Calculated properties

In-doped polar orthorhombic HfO2 (Pca2₁) with In on 6.25% of cation sites and charge-compensating vacancies on 1.56% of O sites ((111) film with ε_xx = ε_yy = +2% in the film plane, one Hf30In2O63 SQS supercell, homogeneous reversal, former spacer layers carrying the polarization afterwards and former polar layers acting as spacers) was studied in LDA (remark: not checked against measurements), where its total energy change on polarization reversal with the dopant configuration frozen equals 5.6 meV per formula unit and its spontaneous polarization P_s (half the switched charge along c) equals 48.5 μC/cm2.
Within r²SCAN, orthorhombic Pca2_1 HfO2:La (6.25% of cation sites) with compensating vacancies on 1.56% and additional uncompensated vacancies on 1.56% of the O sites (stress-free, one SQS (Hf30La2O62), homogeneous switching, polar layers become spacers and spacers become polar) (remark: not checked against measurements; an electronic state is unsure) is found to have a total energy change on polarization reversal with the dopant configuration frozen of 25.5 meV per formula unit and a spontaneous polarization P_s (half the switched charge along c) of 42.1 μC/cm2.
the polar Pca2₁ phase of HfO2 with 12.5 cat.% Sc and 6.25 cat.% Mo (stress-free, one SQS (Hf26Sc4Mo2O64), homogeneous switching, polar layers become spacers and spacers become polar) was studied in r²SCAN (remark: not checked against measurements), where its total energy change on polarization reversal with the dopant configuration frozen equals -0.6 meV per formula unit and its spontaneous polarization P_s (half the switched charge along c) equals 46.3 μC/cm2.
Sr-doped polar orthorhombic Hf0.5Zr0.5O2 (Pca2₁) with Sr on 3.12% of cation sites and charge-compensating vacancies on 1.56% of O sites ((001) film with ε_xx = ε_yy = +3% in the film plane, one Zr16Hf15SrO63 SQS supercell, homogeneous reversal, former spacer layers carrying the polarization afterwards and former polar layers acting as spacers) was studied in LDA (remark: not checked against measurements), where its total energy change on polarization reversal with the dopant configuration frozen equals 10.3 meV per formula unit and its spontaneous polarization P_s (half the switched charge along c) equals 42.3 μC/cm2.
Within GGA-PBEsol, orthorhombic Pca2_1 Hf0.5Zr0.5O2:La (6.25% of cation sites) with compensating vacancies on 1.56% and additional uncompensated vacancies on 1.56% of the O sites (zero external stress, single Hf15Zr15La2O62 SQS cell, concerted ferroelectric switching by O migration across the cation layers via Pbcm) (remark: not checked against measurements; an electronic state is unsure) is found to have a total energy change on polarization reversal with the dopant configuration frozen of 3.2 meV per formula unit.
Within r2SCAN+rVV10, cation–anion codoped Pca2₁ ZrO2 (Y on 6.25% of cation sites, H on 3.12% of anion sites) (stress-free, one SQS (Zr30Y2O62H2), homogeneous switching, polar layers become spacers and spacers become polar) (remark: not checked against measurements) is found to have a total energy change on polarization reversal with the dopant configuration frozen of 24.2 meV per formula unit and a spontaneous polarization P_s (half the switched charge along c) of 50.4 μC/cm2.
Within LDA, o-Hf0.5Zr0.5O2 (Pca2_1) anion-doped with Se on 6.25% of the anion sublattice (no applied stress, one quasirandom Hf16Zr16O60Se4 supercell, single-domain homogeneous reversal by way of the T phase (P4_2/nmc)) (remark: not checked against measurements; the tetragonal structure is no minimum here, so the path may pass by others) is found to have a total energy change on polarization reversal with the dopant configuration frozen of 7.3 meV per formula unit and a spontaneous polarization P_s (half the switched charge along c) of 66.6 μC/cm2.
Within LDA, polar orthorhombic (Pca21) Hf0.5Zr0.5O2 with uncompensated vacancies on 3.12% of the O sites ((001) film at -2% biaxial strain, one quasi-random Hf16Zr16O62 cell, uniform polarization reversal with the polar and spacer layers swapping roles) (remark: not checked against measurements) is found to have a total energy change on polarization reversal with the dopant configuration frozen of 9.1 meV per formula unit and a spontaneous polarization P_s (half the switched charge along c) of 62.8 μC/cm2.
Within GGA-PBEsol, the polar Pca2₁ phase of HfO2 with 9.38 cat.% La and 9.38 cat.% V (no applied stress, one quasirandom Hf26La3V3O64 supercell, single-domain homogeneous reversal by way of the T phase (P4_2/nmc)) (remark: not checked against measurements; the polar phase is strongly distorted) is found to have a total energy change on polarization reversal with the dopant configuration frozen of 18.8 meV per formula unit and a spontaneous polarization P_s (half the switched charge along c) of 35.4 μC/cm2.
Sc-doped polar orthorhombic Hf0.5Zr0.5O2 (Pca2₁) with Sc on 12.5% of cation sites and charge-compensating vacancies on 3.12% of O sites (biaxially strained (+2%) (001) film, single Hf14Zr14Sc4O62 SQS, coherent polarization reversal, O-crossing path through Pbcm (cation planes traversed)) was studied in GGA-PBEsol (remark: not checked against measurements), where its total energy change on polarization reversal with the dopant configuration frozen equals 11.9 meV per formula unit and its spontaneous polarization P_s (half the switched charge along c) equals 75.3 μC/cm2.
Within GGA-PBEsol, the polar Pca2₁ phase of HfO2 with 6.25 cat.% Sc and 3.12 cat.% Mo (stress-free, one SQS (Hf29Sc2MoO64), homogeneous switching, polar layers become spacers and spacers become polar) (remark: not checked against measurements) is found to have a total energy change on polarization reversal with the dopant configuration frozen of 1.8 meV per formula unit and a spontaneous polarization P_s (half the switched charge along c) of 54.1 μC/cm2.
Within r2SCAN+rVV10, polar orthorhombic (Pca21) ZrO2 with In on 6.25% of the cation sites and compensating vacancies on 1.56% of the O sites ((001) film at +2% biaxial strain, one quasi-random Zr30In2O63 cell, uniform polarization reversal through the tetragonal structure) (remark: not checked against measurements; the tetragonal structure is no minimum here, so the path may pass by others) is found to have a total energy change on polarization reversal with the dopant configuration frozen of 2.1 meV per formula unit and a spontaneous polarization P_s (half the switched charge along c) of 42.1 μC/cm2.
cation–anion codoped Pca2₁ Hf0.5Zr0.5O2 (Sc on 6.25% of cation sites, Cl on 3.12% of anion sites) (stress-free, one SQS (Hf15Zr15Sc2O62Cl2), homogeneous switching, polar layers become spacers and spacers become polar) was studied in LDA (remark: not checked against measurements), where its total energy change on polarization reversal with the dopant configuration frozen equals 66.0 meV per formula unit and its spontaneous polarization P_s (half the switched charge along c) equals 52.1 μC/cm2.
HfO2 in the polar orthorhombic Pca2₁ phase with La on 6.25% of the cation sublattice, layered by filling adjacent cation planes ⊥ b in turn, and charge-compensating vacancies on 1.56% of O sites (polarization flipped uniformly in a stress-free Hf30La2O63 cell, polar layers and nonpolar spacers trading roles) was studied in r2SCAN+rVV10 (remark: not checked against measurements), where its total energy change on polarization reversal with the dopant configuration frozen equals 16.6 meV per formula unit and its spontaneous polarization P_s (half the switched charge along c) equals 48.5 μC/cm2.